Task: estimate the RPBE result for MoPt₂ (Immm) (face: (0 0 1)) (remark: on (001)).
Answer: DFT-RPBE potential of zero charge (pzc) 0.58 V and EDL capacitance calculated with the RPBE functional 15.2 μF/cm²